Calculations on Cl bound to the Si vacancy in dinickel silicide (Pnma) with RPBE on rescaled r2SCAN geometries (remark: not checked against measurements; the small cell strains the interstitial, raising its energy) yield a log10 of the vacancy concentration per host atom required to trap 50% of the Cl at 100 °C of -52.6, a log10 of the vacancy concentration per host atom required to trap 50% of the Cl at 400 °C of -29.6 and a log10 of the vacancy concentration per host atom required to trap 50% of the Cl at 800 °C of -18.9. Calculations on an In atom (bonded to 5 O; 3.04 Å from the defect) at an O vacancy (charge +2; the missing O was bonded to 2 In and 1 Zn; nearest metals Zn at 2.4 Å, Zn at 2.6 Å, In at 2.7 Å, In at 3.0 Å and In at 3.1 Å) in amorphous phase of In-Ga-Zn-O with 2:1:3 cation stoichiometry with LAK on r2SCAN geometries (remark: such values missed their lab check, which had only other elements; a learned potential made the glass) yield a C_Q (e²qQ/h) of ¹¹⁵In of -180 MHz. Calculations on gaseous SiCl2(NH3) (name: amminedichlorosilicon) with G0W0@ωB97X-D3(BJ)//ωB97X-D3(BJ) yield a binding energy of occupied level 7, counted from the highest, with levels of like energy grouped of 14.1 eV, a binding energy of occupied level 8, counted from the highest, with levels of like energy grouped of 17.2 eV and a binding energy of occupied level 9, counted from the highest, with levels of like energy grouped of 19.1 eV. With DFT (r2SCAN), we obtain for an O atom (bonded to 2 Ga and 1 Zn; 3.47 Å from the defect) at an O vacancy (charge +2; the missing O was bonded to 2 Ga and 1 Zn; nearest metals Zn at 2.6 Å, Zn at 3.0 Å, Ga at 3.1 Å, Ga at 3.2 Å and Ga at 3.6 Å) in amorphous Ga-Zn oxide (Ga:Zn = 2:1) (remark: not checked against measurements; a learned potential made the glass; without the cell's charged background, about 0.2 eV higher per unit of positive charge; with the core hole its sign may differ) an initial-state chemical shift of the O 1s binding energy from its mean in the defect-free film of 0.55 eV and a defect-induced initial-state shift in the O 1s binding energy of the same atom of 0.28 eV. Calculations on a gallium–magnesium defect pair (Ga_{As}–Mg_{Ga}) in zincblende gallium(III) arsenide (F-43m) (charge -1) with DFT (r2SCAN) yield a mean QTAIM charge q(Ga) of 3 atoms 5.2 Å from the centre of the defect of 0.66 e. Calculations on a Zn atom (neighbours O at 1.87, 1.94, 2.05 and 2.14 Å; nearest metal Zn at 2.78 Å; 2.74 Å from the defect) at an O vacancy (charge +2; the missing O was bonded to 2 In and 2 Zn; nearest metals In at 2.3 Å, In at 2.5 Å, Zn at 2.5 Å, Zn at 2.7 Å and Zn at 2.8 Å) in amorphous phase of In-Ga-Zn-O with 5:1:3 cation stoichiometry with LAK ΔSCF on r2SCAN geometries (remark: not checked against measurements; a learned potential made the glass; includes a lasting rearrangement of the glass; without the cell's charged background, about 0.2 eV higher per unit of positive charge) yield a Zn 2p BE shift vs. mean Zn BE of the defect-free film of 0.46 eV. Calculations on the reaction Si-O + NH3 → Si-NH2 + H-O of one molecule with one Si-O bond in amorphous-phase Y₂Si₂O₇ (lowest found in a search over such bonds) with rev-vdW-DF2 on r2SCAN+rVV10 geometries (remark: barely checked against measurements; a learned potential made the glass; probably about 0.2 eV too low, to judge by coupled cluster on molecules; the search is unsure in glasses with a metal; the attacked bond doesn't fully break) yield an energy of the transition state with respect to the separated reactants (free molecule and glass) of 0.45 eV. Calculations on a scandium–vacancy defect pair (Sc_{Ga}–Va_{N}) in wurtzite gallium(III) nitride (charge +2, spin 1/2, about Cs symmetry, nucleus: Ga with 4 N at 1.93 to 2.04 Å, 5.13 Å from the atom with the most spin) with hybrid DFT (HSE06) (remark: rough, as it's sensitive to the k-mesh; the isotropic part lacks core polarization) yield an A_iso(⁶⁹Ga) of 18.0 MHz and a b(⁶⁹Ga) (axial hf term, A∥ = a + 2b) of 1.51 MHz. Calculations on Ir(hfac)(CO)2 adsorbed on Ir(111) precovered with 5.6 CO per nm² (1.61 nm² cell, hfac: hexafluoroacetylacetonate) with rev-vdW-DF2 (remark: this method missed its lab check on clean surfaces) yield an adsorption energy ΔE_ads (exothermic negative) of -1.51 eV and an adsorption energy penalty vs. the clean surface (positive = weaker binding) of 1.33 eV. With G0W0@ωB97X-D3(BJ)//ωB97X-D3(BJ), we obtain for gaseous ZnCl(hfac) (name: chloro(hexafluoroacetylacetonato)zinc) (remark: not checked against measurements) a binding energy of occupied level 26, counted from the highest, with levels of like energy grouped of 22.7 eV, a binding energy of occupied level 27, counted from the highest, with levels of like energy grouped of 24.4 eV, a binding energy of occupied level 28, counted from the highest, with levels of like energy grouped of 24.5 eV, a binding energy of occupied level 29, counted from the highest, with levels of like energy grouped of 25.3 eV, a binding energy of occupied level 30, counted from the highest, with levels of like energy grouped of 26.4 eV and a binding energy of occupied level 31, counted from the highest, with levels of like energy grouped of 33.6 eV. Calculations on a Zn atom (bonded to 5 O; 3.30 Å from the defect) at an O vacancy holding one H (charge -1; as H on metal; the missing O was bonded to 2 Ga and 1 Zn; nearest metals Ga at 1.6 Å, Zn at 1.7 Å, Ga at 1.9 Å, Ga at 2.9 Å and Zn at 3.4 Å) in amorphous phase of In-Ga-Zn-O with 1:3:2 cation stoichiometry with LAK on r2SCAN geometries (remark: such values missed their lab check; a learned potential made the glass; it may ionize in a larger cell; metals trap two of the electrons, and in HSE06 such forms are almost never as stable as charge +1) yield a ⁶⁷Zn quadrupolar coupling constant C_Q of 23.9 MHz. Calculations on the reaction MoH2Cp2(g) + 2/3 H2(g) → Mo(s) + 10/3 CH3CCH(g) with ωB97M(2) with measured sublimation enthalpies (remark: the same calculation in ωB97M-V missed its lab check) yield a reaction enthalpy at 298 K of 3.93 eV. Calculations on a beryllium dopant on an aluminum site (Be_{Al}) in 2H-aluminum nitride (charge 0, spin 1/2, about C3v symmetry, nucleus: N with 3 Al at 1.88 to 1.89 Å, with the most spin) with hybrid DFT (HSE06) yield an isotropic ¹⁴N hfcc of 22.6 MHz, a dipolar hyperfine coupling T of ¹⁴N (A∥ = A_iso + 2T) of 35.4 MHz, a ¹⁴N nuclear quadrupole coupling constant of 5.68 MHz, a quadrupolar asymmetry parameter ηQ of 0.00, a site spin magnetisation (Voronoi-cell integration) of 0.766 electrons and a net s-electron spin within the atom's projector augmented-wave sphere of 0.018 electrons. With binary-encounter-Bethe (BEB) theory on G0W0 levels//ωB97X-D3(BJ), we obtain for gaseous Zn(OiPr)2 (name: diisopropoxozinc) (remark: not checked against measurements) a total electron-impact ionization cross section Q_ion(10 eV) of 0.0339 Å², a total electron-impact ionization cross section Q_ion(12 eV) of 0.653 Å², a total electron-impact ionization cross section Q_ion(15 eV) of 2.54 Å², a total electron-impact ionization cross section Q_ion(20 eV) of 7.33 Å², a total electron-impact ionization cross section Q_ion(30 eV) of 14.6 Å² and a total electron-impact ionization cross section Q_ion(50 eV) of 21.2 Å². Calculations on the dissociation of Si₂H₆* into SiH₃SiH₂* and H* on the Si-terminated (112) surface of tetragonal WSi₂ precovered with 9.6 Si/nm² (1.24 nm² cell) with RPBE//rev-vdW-DF2 (remark: the surface itself rearranges; the reactant is unbound in this method, so this means little) yield an activation energy from the adsorbed reactant of 0.21 eV. Calculations on the reaction Cu(Me-amd)* → Cu(CH3NC(CH3)NCH2)* + H* on Al-terminated θ-CuAl2(001) precovered with 15.7 Al per nm² (1.46 nm² cell, Me-amd: N,N'-dimethylacetamidinate) with r2SCAN+rVV10//rev-vdW-DF2 (remark: the same calculation in rev-vdW-DF2 missed its lab check on clean surfaces' barriers; the surface itself rearranges; no saddle was found on the path) yield a peak energy of the proposed reaction pathway with respect to the gaseous reactant of -3.90 eV.